Simulation summary

Compound, Symmetry, System, Method, Remark, Electron effective mass m* [m0], measured
Sr2HfZrO6, #25, on the lattice of Sr2HfTiO6, GGA-PBE, -, 0.60, -
WSSe, -, "freestanding sheet, -2% biaxial strain in its plane", GFN1-xTB (tight binding), -, 0.69, -
Li8HfO6, #148, "+2% biaxial strain in the (0001) plane, other dimensions held", GLLB-SC, -, 0.66, -
Mg2GeSiO6, #146, -, mBJ, -, 0.49, -
titanium(IV) oxide(B), -, -3% biaxial strain in the (001) plane, DFT-LDA, -, 1.68, "unstrained TiO2 (anatase, I41/amd): electron mass 1 m_e (single crystal)"
CaAl2SnO6, #155, at 5 GPa, r²SCAN, -, 0.36, -
diberyllium carbide, #225, "-2.25% uniaxial strain along [111], other dimensions held", GGA-PBE, -, 0.30, -
KMgSb, #129, -3% biaxial strain in the (001) plane, PW91, doubtful: the result may have an error that comes from the set-up or the analysis, 0.32, -
Ga2CS, #160, -, r2SCAN+D3(BJ), -, 0.33, -
LaLuAl2O6, #44, -, GGA-PBE, -, 0.78, -
alpha-Si3N4, P31c, +5.4% shear strain between [0001] and [1-100], GFN1-xTB (tight binding), -, 0.92, "Si3N4 (amorphous): electron mass 0.5 m_e (film, approximate value)"
LiPO2H2, #12, -, PBE+D3(BJ), doubtful, 1.10, -
matlockite PbFCl, -, -, WC, -, 0.42, -
Hf2Si3C5, #160, -, revTPSS, -, 0.69, -
CdZnS2, #156, +2% biaxial strain in the (0001) plane, DFT-LDA, -, 0.12, -
Sr4ZrTi3O12, #47, "+1% biaxial strain in the (010) plane, other dimensions held", GGA-PBEsol, -, 0.60, -
BST 50/50, #123, -, GLLB-SC, -, 0.79, -
HfSi2O6, C222, -, GGA-PBEsol, -, 0.58, -
lanthanum orthotantalate, #115, -, LDA (VWN), -, 0.81, -
Mg2TiGeO6, #146, at 10 GPa, GGA-PBEsol, -, 1.48, -
YInGa4Al2N8, #6, "+2.4% uniaxial strain along [100], other dimensions held", GLLB-SC, -, 0.21, -
In2Al3As5, C2, -0.5% biaxial strain in the (001) plane, GGA-PBEsol, -, 0.07, -
TiSiO4, F-43m, -, r²SCAN, -, 3.85, -
GaAlBN3, #63, -, r2SCAN+rVV10, -, 0.37, -
half-Heusler HfPtSn, -, -, DFT-LDA, -, 0.75, -
10H-carborundum, #156, "+2% uniaxial strain along [0001], other dimensions held", GGA-PBEsol, -, 0.49, "unstrained SiC (alpha, wurtzite, P63mc): electron mass 0.6 m_e (300 K)"
In3Ga2AlP6, Cm, +1% uniaxial strain along [100], r²SCAN, -, 0.13, -
anhydrous magnesium chloride, #136, +2% biaxial strain in the (001) plane, SCAN, -, 0.39, -
MoSeTe, R3m, -, PBE+D3(BJ), -, 0.53, -
HfTiO4, Pmc21, -1.5% biaxial strain in the (100) plane, AM05, -, 1.44, -
wurtzite-stannite Cu2MnGeS4, -, +3% shear strain between [001] and [100], GGA-PBE, doubtful: the gap is so narrow that the bands may be inverted, 1.40, -
Ga3ScO6, #146, on the lattice of Ga3AlO6, GGA-PBE, -, 0.34, -